r²SCAN run on Pr2Co3Ge5 (Ibam) finished: formation energy per atom = -0.52 eV/atom